DFT results

| Compound | Space group | Case | Theory | Remark | Result |
|---|---|---|---|---|---|
| alpha-Al2O3 | - | Si-for-Al substitution (SiAl), +1 charge state, 1 × 10²⁰ defects per cm³, excluding scattering by free carriers, isotropic average | PBEsol (partly with r2SCAN force constants) + T-matrix and Boltzmann transport | the same calculation in r2SCAN missed its lab check on dopants that give free carriers | κ_lat at 300 K with the defects modeled as pure mass disorder 36.5 W/m·K |
| low quartz (SiO2) | - | O vacancy defect (VO), μ_tot(q = 0) = 0 μB, μ_tot(q = -1) = 1 μB | HISS | the same atoms are lower as another defect; from an extrapolated curve; such barriers missed their lab check, and real ones can be far lower | Marcus barrier for conduction-band electron capture by the 0 charge state 0.33 eV |
| the gas-phase dissociative ionization e⁻ + MgClI → MgI + Cl⁺ + 2 e⁻ | - | - | ωB97M-V//ωB97X-D3(BJ) | not checked against measurements | 0 K thermochemical limit for the reaction 17.75 eV |
| gaseous SnMe(NMe2)2 | - | name: bis(dimethylamido)(methyl)tin | ωB97M-V//ωB97X-D3(BJ) | - | N 2p character of the excess-electron orbital in the relaxed anion 35 %; Sn 5p character of the excess-electron orbital in the relaxed anion 29 %; Sn 5s character of the excess-electron orbital in the relaxed anion 15 %; H 1s character of the excess-electron orbital in the relaxed anion 9 %; C 2p character of the excess-electron orbital in the relaxed anion 8 %; r.m.s. radius of the attached electron's orbital in the geometry-optimised anion 2.3 angstrom |
| RuCp(CO) adsorbed on Ru(10-15) | - | - | rev-vdW-DF2 | - | Bader net charge Q_ads -0.46 e; ΔΦ upon adsorption (1 adsorbate per 1.35 nm²) -0.27 eV; highest harmonic wavenumber of the adsorbate 3115 cm-1 |
| SiO2 on Si(001) (model 2) | - | O atom (bonded to 1 H at 0.98 Å and 2 Si at 1.77 to 1.78 Å; bonded to the added H; 4.8 Å into the amorphous SiO2 from the interface) at interstitial H (charge +1; 5.4 Å into the amorphous SiO2 from the interface) in a stack | r2SCAN ΔSCF on HSE06 geometries | atoms' shifts narrowly missed their lab check; one small model of the interface; a final state kept from drawing electrons into an empty level | oxygen 1s binding energy minus its average over the interior of the amorphous SiO2 lacking the defect 3.97 eV |
| Al0.75Sc0.25N constrained to the flat-layered hexagonal structure and containing 6.25% Zn on a cation basis plus compensating V_N on 2.08% of the N sublattice | - | stress-free, Al33Sc12Zn3N47 SQS supercell, one configuration | r2SCAN+rVV10 | - | average effective coordination number of N 4.6; mean bond length around N 1.998 angstrom |
| Sn-substituted anatase TiO2 (2 Sn on Ti sites per 8 formula units) | - | one SQS supercell relaxed to zero stress, C2/m symmetry, parent anatase axes, a ≤ b | LDA | not checked against measurements | unit cell parameter a 3.770 angstrom; length of lattice vector b 3.794 angstrom; lattice constant c 9.809 angstrom; V_cell/Z 35.07 Å³ |
| IrSi | Pnma | unsupported 0.83-nm-thick nanosheet with (100) faces, made, slab of 9 atomic planes cleaved to leave Si 1.00 Å above the underlying Ir plane on each face, conduction along [001] at 300 K | PBEsol + non-self-consistent spin-orbit coupling on rescaled r2SCAN geometries | not checked against measurements | ballistic conductance per width G/W at -0.2 eV relative to the Fermi level 5.55 G₀/nm; ballistic conductance per width G/W at -0.1 eV relative to the Fermi level 6.08 G₀/nm; ballistic conductance per width G/W at +0.1 eV relative to the Fermi level 5.93 G₀/nm; ballistic conductance per width G/W at +0.2 eV relative to the Fermi level 5.80 G₀/nm |
| fluorine-terminated m-HfO2(001) with a bridging F density of 7.6 nm⁻² | - | Cl atom (bonded to Hf; one of 2 alike) of intact adsorbed HfCl4, adsorbed at an areal density of 0.95/nm² | HSE06 ΔSCF on r2SCAN+rVV10 geometries | not checked against measurements; one of several forms of this termination; the surface is metastable, as it has a lower form | Cl 2p3/2 XPS chemical shift referenced to the Cl atom bonded to Hf in the free HfCl4 molecule -1.85 eV |
| solid Ti(C12H23P)2Cl4 (SMILES of C12H23P: C1CCC(PC2CCCCC2)CC1) | - | P21/c molecular crystal with 2 formula units in the primitive unit cell | rev-vdW-DF2 | this method missed its lab check on differences between like compounds; this functional's sublimation energies depend on the pseudopotentials | ΔE_sub (static, no vibrations) 212.6 kJ mol⁻¹; enthalpy of sublimation at 298 K, estimated as the static sublimation energy minus 2RT 207.6 kJ mol⁻¹; negative of the intermolecular contribution to the lattice energy (−U_inter) 219.9 kJ mol⁻¹; ΔE_intra (crystal conformation → relaxed gas-phase conformation) -7.3 kJ mol⁻¹ |
| clean Si(001)-2×1, with its top three layers of Ge | - | reaction SiH3CH3(g) → SiH2CH3* + H* (dissociative adsorption) at the two atoms of one dimer (bare Ge and bare Ge), 2.36 nm² cell | transition-state theory on HSE06-D3(BJ)//r2SCAN+rVV10 | r2SCAN+rVV10 missed its lab check on barriers | log10[k(800 °C)/s⁻¹], starting from the adsorbed state 9.7; log10[k(1000 °C)/s⁻¹], starting from the adsorbed state 10.2 |
| a-InGaZnO4 cooled at a rate of 3 × 10¹² K/s | - | O atom (neighbours Ga at 1.79 Å (which has 3 O), In at 2.08 Å (6 O), Zn at 2.30 Å (5 O); 3.08 Å from the defect) at an O vacancy (charge +1; the missing O was bonded to 2 In, 1 Ga and 1 Zn; nearest metals Ga at 1.6 Å, Zn at 2.0 Å, In at 2.1 Å, In at 2.5 Å and Zn at 3.3 Å) | HSE06 on r2SCAN geometries | not checked against measurements; a learned potential made the glass; this form is never the stable one in HSE06 | ¹⁷O isotropic hfcc -7.2 MHz; ¹⁷O hyperfine coupling Axx (smallest-magnitude principal value) 6.7 MHz; ¹⁷O hyperfine principal value (intermediate in magnitude) 7.5 MHz; largest-magnitude principal value of the ¹⁷O hyperfine tensor -35.9 MHz |
| bare Mo(110) surface versus a methylated amorphous SiO2 surface used to model SiOCH, with 2.8 Si-CH3 and 1.4 OH per nm² | - | initial uptake of bis(ethylcyclopentadienyl)ruthenium after the inhibitor butanal (100 Pa; a layer with a one-molecule gap in each cell wherever it stays), precursor partial pressure 10 Pa | transition-state theory on r2SCAN+rVV10 (no better than guessing on published processes) | this method missed its lab check on sticking probabilities; first steps on ideal surfaces, not a film's selectivity; one patch of a glass that a learned potential made; the slab may have a lower form; this approach missed its lab check on selectivity; uptake on Mo(110) may be too high; uptake on SiOCH may be too high | log10(R_Mo(110)/R_SiOCH) for uptake at 250 °C 3.5; log10(R_Mo(110)/R_SiOCH) for uptake at 350 °C 2.1 |
| CuAu-I ordered InGaAs2 | P-4m2 | Si on In's site next to a vacancy of Ga, an ordered alloy, in its lowest form at each charge | HSE06 | not checked against measurements | Fermi level above EV at which the stable charge state changes between 0 and -1, for a hydrostatic volume change of +1.5% 0.156 eV; ε(0/-1) − E_VBM at +2% biaxial (001) strain 0.214 eV; ε(0/-1) − E_VBM for the lowest-energy orientation under uniaxial stress along tetragonal [100] at -1% strain 0.056 eV; ε(0/-1) − E_VBM for the lowest-energy orientation under uniaxial stress along tetragonal [100] at +1% strain 0.120 eV |
| isolated system of one neutral rubidium atom and one neutral thallium atom | - | lowest-energy electronic solution found, head-on encounter, energy as ECM | scalar-relativistic MP2 | not checked against measurements; lacks spin-orbit coupling, which matters here | closest-approach distance at 1 eV 2.537 angstrom; closest-approach distance at 3 eV 2.253 angstrom; closest-approach distance at 10 eV 1.898 angstrom; closest-approach distance at 30 eV 1.570 angstrom; closest-approach distance at 100 eV 1.240 angstrom |